1. hexagonal Gd2O3(0001) slab, 11.7 Å slab: PBE (remark: doubtful: it includes the strain energy of another functional's geometry) surface formation energy 0.63 J/m^2
2. In2AlNP2(11-20) slab (P3m1), 3.8 Å slab: r2SCAN surface formation energy 0.62 J/m^2
3. PbTe(110) slab (Fm-3m), 13.5 Å slab: RPBE (remark: doubtful: it includes the strain energy of another functional's geometry) surface formation energy 0.18 J/m^2
4. Ca3Hg2(100) slab (P4/mbm), 12.6 Å slab: PBEsol surface formation energy 0.75 J/m^2
5. CaC2-type SrC2(110) slab, 11.6 Å slab: r2SCAN+D3(BJ) surface formation energy 0.51 J/m^2
6. Ga2AlN3(010) slab (Immm), 4.2 Å slab: LDA surface formation energy 1.29 J/m^2
7. In2BAs3(11-20) slab (P3m1), 8.1 Å slab: PET-MAD-S 1.6 (machine-learned potential) surface formation energy 0.25 J/m^2
8. In3PAs2(11-20) slab (P3m1), 6.5 Å slab: AM05 (remark: doubtful: it includes the strain energy of another functional's geometry) surface formation energy 0.56 J/m^2
9. tetragonal SiS2 (I-42d), (110) surface, 13.6 Å film: PBEsol surface formation energy 0.70 J/m^2
10. Pt2Rh(0001) slab (P-3m1), 6.8 Å slab: PBEsol (remark: doubtful: it includes the strain energy of another functional's geometry) surface formation energy 1.83 J/m^2
11. SnSi4CGe4(100) slab (Imm2), 3.8 Å slab: r2SCAN+D3(BJ) (remark: doubtful: it includes the strain energy of another functional's geometry) surface formation energy 1.02 J/m^2
12. WC-type NbN(11-20) slab (P-6m2), 4.4 Å slab: PBE surface formation energy 2.88 J/m^2
13. TaVC(11-20) slab (P3m1), 7.5 Å slab: PBEsol surface formation energy 3.64 J/m^2
14. Ga5As2Sb3 (Imm2), (100) surface, 4.2 Å film: PET-OMat-S (machine-learned potential) surface formation energy 0.38 J/m^2
15. BaRu2P2(101) slab (I4/mmm), 11.4 Å slab: PBEsol surface formation energy 1.61 J/m^2
16. HfTiSe4 (P21/m), (010) surface, 7.7 Å film: r2SCAN surface formation energy 0.43 J/m^2
17. ordered Hf0.5Ti0.5Si2(010) slab (Amm2), 3.6 Å slab: PBEsol (remark: doubtful: it includes the strain energy of another functional's geometry) surface formation energy 2.22 J/m^2
18. TaMo2SbN2 (P4mm), (110) surface, 4.4 Å film: PBEsol surface formation energy 1.06 J/m^2
19. ordered Ta0.5Nb0.5C(11-20) slab (R-3m), 4.7 Å slab: PBEsol (remark: doubtful: it includes the strain energy of another functional's geometry) surface formation energy 3.68 J/m^2
20. NbP (I41md), (110) surface, 7.1 Å film: PW91 (remark: doubtful: it includes the strain energy of another functional's geometry) surface formation energy 2.16 J/m^2
21. cooperite (PtS), (101) face, 9.0 Å slab: SevenNet-l3i5 (machine-learned potential) surface formation energy 0.65 J/m^2
22. ordered NbAs0.5P0.5(010) slab (Imm2), 3.4 Å slab: PBEsol surface formation energy 2.14 J/m^2
23. orthorhombic NiGe(010) slab, 7.0 Å slab: r2SCAN (remark: doubtful: it includes the strain energy of another functional's geometry) surface formation energy 1.59 J/m^2
24. rocksalt ScC(001) slab, 9.3 Å slab: PBEsol surface formation energy 1.50 J/m^2